{"formula": "MgGa2SnAs4", "sg": "I-42m", "xc": "r2SCAN+rVV10", "hydrogenic donor binding energy [meV]": 5.0, "effective Bohr radius of a hydrogenic donor [angstrom]": 107.9, "static dielectric constant for point-charge screening": 13.3}
{"formula": "cubic cadmium telluride", "xc": "r2SCAN+rVV10", "hydrogenic donor binding energy [meV]": 11.8, "effective Bohr radius of a hydrogenic donor [angstrom]": 58.5, "static dielectric constant for point-charge screening": 10.4}
{"formula": "HfGe2O6", "sg": "C2/c", "xc": "r²SCAN", "hydrogenic donor binding energy [meV]": 164.1, "effective Bohr radius of a hydrogenic donor [angstrom]": 5.6, "static dielectric constant for point-charge screening": 8.1}
{"formula": "double perovskite Ba2YSbO6", "sg": "Fm-3m", "xc": "r²SCAN", "hydrogenic donor binding energy [meV]": 18.19, "effective Bohr radius of a hydrogenic donor [angstrom]": 18.0, "static dielectric constant for point-charge screening": 21.7}
{"formula": "MgInGaS4", "sg": "P4_122", "xc": "r²SCAN", "hydrogenic donor binding energy [meV]": 16.5, "effective Bohr radius of a hydrogenic donor [angstrom]": 34.2, "static dielectric constant for point-charge screening": 12.8}
{"formula": "ScSiSe3", "sg": "R-3", "xc": "r2SCAN+rVV10", "hydrogenic donor binding energy [meV]": 212.1, "effective Bohr radius of a hydrogenic donor [angstrom]": 3.2, "static dielectric constant for point-charge screening": 10.9}
{"formula": "cubic BaSnO3", "sg": "Pm-3m", "xc": "r²SCAN", "hydrogenic donor binding energy [meV]": 9.6, "effective Bohr radius of a hydrogenic donor [angstrom]": 41.0, "static dielectric constant for point-charge screening": 18.3}
{"formula": "spinel cadmium thioaluminate", "sg": "Fd-3m", "xc": "r²SCAN", "hydrogenic donor binding energy [meV]": 63.8, "effective Bohr radius of a hydrogenic donor [angstrom]": 10.6, "static dielectric constant for point-charge screening": 10.7}
{"formula": "Al4SiC4", "sg": "Pmmn", "xc": "LDA", "hydrogenic donor binding energy [meV]": 19.7, "effective Bohr radius of a hydrogenic donor [angstrom]": 20.8, "static dielectric constant for point-charge screening": 17.4}
{"formula": "Na3GeTe3", "sg": "P2_1/c", "xc": "r2SCAN+rVV10", "hydrogenic donor binding energy [meV]": 61.42, "effective Bohr radius of a hydrogenic donor [angstrom]": 9.9, "static dielectric constant for point-charge screening": 12.4}
{"formula": "Ba2SrTeO6", "sg": "R-3", "xc": "r²SCAN", "hydrogenic donor binding energy [meV]": 39.68, "effective Bohr radius of a hydrogenic donor [angstrom]": 11.2, "static dielectric constant for point-charge screening": 16.4}
{"formula": "Mg2CdP2", "sg": "I-42d", "xc": "r²SCAN", "hydrogenic donor binding energy [meV]": 23.4, "effective Bohr radius of a hydrogenic donor [angstrom]": 21.2, "static dielectric constant for point-charge screening": 14.2}
{"formula": "CuCdGaS3", "sg": "I-42d", "xc": "r²SCAN", "hydrogenic donor binding energy [meV]": 22.6, "effective Bohr radius of a hydrogenic donor [angstrom]": 32.0, "static dielectric constant for point-charge screening": 9.9}
{"formula": "SrMgTe2", "sg": "R-3m", "xc": "r2SCAN+rVV10", "hydrogenic donor binding energy [meV]": 36.0, "effective Bohr radius of a hydrogenic donor [angstrom]": 13.6, "static dielectric constant for point-charge screening": 14.5}
{"formula": "GaAl2Sb3", "sg": "I-4m2", "xc": "r²SCAN", "hydrogenic donor binding energy [meV]": 9.9, "effective Bohr radius of a hydrogenic donor [angstrom]": 56.2, "static dielectric constant for point-charge screening": 13.0}
{"formula": "ScGa3O6", "sg": "Pna2_1", "xc": "r²SCAN", "hydrogenic donor binding energy [meV]": 25.8, "effective Bohr radius of a hydrogenic donor [angstrom]": 17.6, "static dielectric constant for point-charge screening": 15.8}